Computed values

Formula	Space group	System	Method	Remark	Result
C_O with added H near the a-SiO2/a-InGaZnO4 interface	-	at a depth of 2.2 Å in amorphous InGaZnO4 from interface 2	DFT-r2SCAN	one site in one model; one charge is only metastable; the glass itself may hold the carrier; includes a wider rearrangement of the stack; the same calculation in HSE06 missed its lab check	defect level (+1/0) above EV of a-InGaZnO4 2.03 eV
SiH2F(ads) → SiH2(ads) + F(ads) on the Pt(111) surface	-	-	harmonic transition-state theory on optB88-vdW//rev-vdW-DF2	the same calculation in rev-vdW-DF2 missed its lab check on barriers; only an estimate, as no saddle converged; further bonds break past the saddle	log10 k_fwd (s⁻¹) at 200 °C -2.3; log10 k_fwd (s⁻¹) at 300 °C 0.4; log10 k_fwd (s⁻¹) at 400 °C 2.3
interstitial F in a stack of monoclinic HfO2(010) between TiN(001) electrodes with 3.7 more O per nm²	-	2.3 Å inside the electrode from interface 1, 9.4×10¹³ per cm²	DFT-r2SCAN	one site in one model; the defect moves or rebonds away from this site	nearest-neighbour distance of the F atom (F–Ti) 2.170 Å; Q_Bader(F) -0.88 e
freestanding 10-cation-layer (010) slab cleaved from bulk C2/m β-Ga2O3	-	orientation referred to a 12.2 Å × 3.0 Å × 5.8 Å cell, in-plane strain εxx = εyy = -2%, uncovered faces	LDA on r2SCAN+rVV10 geometries	not checked against measurements	E_surf (mean of both faces, relative to the equally strained crystal) 1.63 J/m²; energy relative to the bulk β (C2/m) phase without strain 341.5 meV per cation
chlorine-passivated Si(100)-2×1 surface with a single Cl on every dimer atom	-	Al atom (in CH4Al; bonded to H and C, and to 2 Cl of the surface) of reacted AlHMe2 (split into CH4AlCl (with Cl from the slab, on Cl) and CH3 (on Si)), θ = 0.85 nm⁻²	HSE06 ΔSCF on r2SCAN+rVV10 geometries	not checked against measurements; other products may be lower	core-level Al 2p3/2 binding-energy shift (relative to Al bonded to H and 2 C in gaseous AlHMe2) -0.91 eV
Ir(111) with no preadsorbed species	-	band of the in-plane vibration of H bonded to three Ir (the higher in wavenumber of 2 such; one mode per cell) at the reacting site before the step F* + H* → HF (earlier: HF dissociates at a bond to H), A_cell = 1.0 nm²	DFT-PBEsol	not checked against measurements	per-cell infrared absorption intensity for light polarized normal to the surface 0.1 km/mol
amorphous GaZnO_x (Ga/Zn = 5/1)	-	O atom (bonded to 2 Ga and 1 Zn; 3.65 Å from the defect) at interstitial H (charge -1; as H on metal; nearest metals Ga at 1.6 Å, Ga at 2.3 Å, Ga at 2.6 Å, Ga at 3.0 Å and Ga at 3.2 Å)	HSE06 on r2SCAN geometries	such values missed their lab check; a learned potential made the glass; usually not the lowest form at this charge	¹⁷O C_Q -5.71 MHz
ferroelectric Pca2_1 HfO2(001) film sandwiched between Mo(110) electrodes under short-circuit conditions	-	8 cation planes thick, bcc Mo strained to fit the film, abrupt single-domain model, polarization counted from cubic fluorite, with 1 O added for each outermost cation at its top interface, polarized toward the top interface, at the interface that the polarization points away from	r2SCAN+rVV10	not checked against measurements	distance along the interface normal from the film's last cations to the 1st electrode layer 2.78 Å; electrode rumpling (first atomic layer) 0.27 Å; areal Bader charge density of the nearer half of the electrode 3.03 e/nm²; average net Bader charge of the outermost O in the film -1.25 e; maximum vertical offset Δz of the film's O from its outermost cations (positive toward the electrode) 1.47 Å
reaction Ni(CO)4* → Ni(CO)3* + CO* on Ni-terminated δ-Ni2Si(100) (axes b < a < c) precovered with 5.7 CH3 per nm²	-	lateral cell area: 1.05 nm²	harmonic transition-state theory on rev-vdW-DF2	this method missed its lab check on clean surfaces' barriers; the layer rearranges into a higher form than its reference, and a lower one may exist; the saddle is mainly another motion than the bond's breaking; may be too fast, as any rise to the separated fragments isn't counted	log10(sr) at 300 °C, with sr the reactive sticking coefficient without blocking by the layer 0.0
amorphous phase of In-Ga-Zn-O with 3:2:1 cation stoichiometry	-	O atom (bonded to 1 In and 2 Ga; 3.82 Å from the defect) at an O vacancy holding one H (charge +1; as H on metal; the missing O was bonded to 1 In, 1 Ga and 1 Zn; nearest metals Ga at 1.7 Å, In at 2.0 Å, Zn at 3.2 Å, Ga at 3.2 Å and In at 3.7 Å)	LAK on r2SCAN geometries	such values missed their lab check; a learned potential made the glass; includes a lasting rearrangement of the glass	¹⁷O C_Q 5.22 MHz
monoclinic ZrO2	P21/c	Rh on Zr's site, charge +1, spin 1, about C1 symmetry, nucleus: O with 1 Rh at 1.91 Å and 2 Zr at 2.13 to 2.14 Å, 1.91 Å from the atom with the most spin, mean of 2 alike	DFT-HSE06	-	¹⁷O HFC principal value Aii (lowest in magnitude) 1.88 MHz; oxygen-17 hyperfine interaction tensor eigenvalue with the middle absolute value 4.56 MHz; principal component of A(¹⁷O) with the largest absolute value -23.3 MHz; core-polarization contribution to the ¹⁷O isotropic hyperfine coupling constant 5.61 MHz
transition state of the gas-phase reaction HfCp2Cl2 + cyclo[OSiH2OSiH2OSiH2] → Hf(OSiH2OSiH2OSiH2(cyclo[CHCHCHCHCH]))CpCl2	-	singlet path; second reactant: a molecular model of a siloxane ring of three Si; surface modeled: silica	ωB97X-D3(BJ)	another of the model's groups binds in the highest saddle, which may lie too low	imaginary frequency magnitude 122 1/cm; internuclear distance R(Hf–Si) of the additional bond between the two reactant fragments 2.95 Å; Hf-Si MBO (additional reactant–reactant bond) 0.22; internuclear distance R(Hf–H) of the additional bond between the two reactant fragments 2.18 Å; Hf-H MBO (additional reactant–reactant bond) 0.21; internuclear distance R(C–Si) of the additional bond between the two reactant fragments 2.41 Å
clean (110)-oriented molybdenum surface	-	one impact of a neutral 50 eV Ar atom, angle to normal: 75°, impact parameters: 1.83 Å and 1.43 Å (two top-layer Mo atoms), slab temperature: 0 K, depth origin: topmost host atom, positive downward	r2SCAN molecular dynamics	one trajectory, not a mean	nearest-neighbor distance dNN of the projectile at 153.8 fs 4.59 Å
acid hydrolysis of the Si-O bond of Si(CH2CH2CF3)(OH)2-OSiH3 by H3O⁺ in water (cluster model of a low-k film or silane monolayer)	-	microsolvated by 3 extra waters, 1 mol/L etchant, associative route	ωB97M-V/SMD//B3LYP-D4	this method missed its lab check; probably too high, as the hydronium must stay beside the bond	relative electronic energy of the pre-reactive complex (separated reactants set to zero) -35.8 kJ mol⁻¹; electronic energy ΔE of transition state 1 (2 hydrogen transfers and Si–O bond formation) referenced to the free reactants 18.3 kJ mol⁻¹; electronic energy of the intermediate (IM, adduct) relative to the separated-reactant asymptote 12.9 kJ mol⁻¹; relative electronic energy of transition state 2 (Si-O scission and H transfer, separated reactants as zero) 23.3 kJ mol⁻¹; electronic energy change from the isolated reactants to the product complex -20.6 kJ mol⁻¹
Si on Hf's site near the interface of monoclinic HfO2(001) on amorphous SiO2	-	0.4 Å into monoclinic HfO2 from interface 2, site bonded to 7 O	DFT-HSE06	one site in one model; a metastable level; includes a wider rearrangement of the stack; this method missed its lab check	defect level (0/-1) above EV of a-SiO2 6.08 eV; (0/-1) charge transition level below the CBM of amorphous SiO2 1.39 eV
CH2CHNH2(a) → CHCHNH2(a) + H(a) on the Al-terminated (100) face of NiAl	-	-	harmonic transition-state theory on r2SCAN+rVV10//rev-vdW-DF2	the same calculation in rev-vdW-DF2 missed its lab check on barriers	log10 k_fwd (s⁻¹) at 200 °C 0.1; log10 k_fwd (s⁻¹) at 300 °C 2.4; log10 k_fwd (s⁻¹) at 400 °C 4.0; common logarithm of the rate constant of the back reaction in s⁻¹ per site, at 300 °C and unit coverages -0.5; log10 of the reactive sticking coefficient at 300 °C 0.0
Cl elimination from adsorbed SiCl4 to adsorbed SiCl3 on Si-terminated IrSi(011) (lattice axes b < a < c) carrying 7.6 preadsorbed Si/nm²	-	lateral cell area: 1.57 nm²	r2SCAN+rVV10//rev-vdW-DF2	the same calculation in rev-vdW-DF2 missed its lab check on clean surfaces' barriers; the saddle is mainly another motion than the bond's breaking	activation energy (Ea) relative to the adsorbed reactant state 0.44 eV; energy of the activated complex relative to the reactant in the gas phase -0.01 eV
trigonal Pt2Al3	P-3m1	suspended 0.44 nm diameter [10-10]-oriented nanowire, wire stoichiometry Al4Pt3, 7 atoms in the 1D unit cell, temperature 300 K, axial current flow	DFT-r2SCAN	not checked against measurements; partly reconstructed from the ideal cut	ballistic conductance at E − EF = -0.2 eV 0.996 G₀; ballistic conductance at E − EF = -0.1 eV 0.890 G₀; ballistic conductance at E − EF = +0.1 eV 0.731 G₀; ballistic conductance at E − EF = +0.2 eV 0.995 G₀
MgO (magnesium oxide)	-	substitutional C impurity at the O site, μ_tot(q = -1) = 1 μB, μ_tot(q = -2) = 0 μB	DD-r2SCAN	such values missed their lab check	vertical photoluminescence energy for electron capture at charge -1 1.23 eV; vertical optical transition energy for hole ionization at q = -1 7.39 eV
gaseous Te(iPr)F	-	name: fluoro(isopropyl)tellurium	G0W0@ωB97X-D3(BJ)//ωB97X-D3(BJ)	not checked against measurements	binding energy of occupied level 8 counted down from the HOMO, degenerate levels counted once 15.0 eV; binding energy of occupied level 9 counted down from the HOMO, degenerate levels counted once 15.7 eV; binding energy of occupied level 10 counted down from the HOMO, degenerate levels counted once 16.2 eV; binding energy of occupied level 11 counted down from the HOMO, degenerate levels counted once 18.9 eV; binding energy of occupied level 12 counted down from the HOMO, degenerate levels counted once 20.7 eV; binding energy of occupied level 13 counted down from the HOMO, degenerate levels counted once 22.9 eV
OH-terminated α-cristobalite SiO2(101) with 4.9 OH nm⁻² as single silanols	-	reaction O-Zr(NMe2)2(OH)* + H2O → O-Zr(NMe2)(OH)2* + HNMe2 (co-reactant's ligand exchange; following O-H* + Zr(NMe2)4 → O-Zr(NMe2)3* + HNMe2 and then O-Zr(NMe2)3* + H2O → O-Zr(NMe2)2(OH)* + HNMe2; the grafted Zr is bonded to one O and one OH of the surface), lateral cell size 1.63 nm²	RPBE//r2SCAN+rVV10	r2SCAN+rVV10 missed its lab check on barriers; a barrierless path may exist; a lower path may exist	Ea (from the adsorbed state) 0.40 eV; ETS relative to the separated reactants 0.15 eV; transition-state energy relative to the adsorbed products 0.97 eV; overall Ea (max. rise from any state to a later state, incl. desorption) 0.40 eV
monoclinic β polymorph of Ga₂O₃ (C2/m) with Ga-site Pb doping (site fraction 8.33%, dopant density 3.2×10²¹/cm³)	-	periodic array of neutral dopants, site beside 6 O, at the undoped r2SCAN lattice, a competing form, moved to the site beside 4 O, site symmetry m	DFT-r2SCAN	not checked against measurements	energy relative to the preferred form with site symmetry m 0.47 eV; ⟨dNN⟩ around Pb 2.087 Å; shortest nearest-neighbour bond length at the lead atom 2.065 Å; longest bond length around Pb 2.096 Å; off-site displacement of the lead atom 0.03 Å
a perfect crystal of C11b WSi2	-	pulled normal to (112) at 0 K with the lateral lattice held and no shear, in its smallest cell, which allows no slip, tension positive	DFT-PBEsol	-	tensile stress at 15.75% strain 36.4 GPa; tensile stress at 16.5% strain 36.3 GPa; tensile stress at 18% strain 35.6 GPa; tensile stress at 21% strain 32.9 GPa; tensile stress at 24% strain 30.3 GPa
hexagonal CrSi2 (chromium disilicide)	P6_222	C40-type structure, tensile axis [10-10], uniaxial stress state	DFT-r2SCAN	this method missed its lab check	ideal tensile strength (first maximum of the true stress) 27.1 GPa; ratio of theoretical strength to Young's modulus (σth/E) 0.065